Cd6SSe2Te3 (Pmm2) | DD-r2SCANH | calculated widest gap near the Fermi level 1.640 eV | calculated gap between filled and empty levels 1.640 eV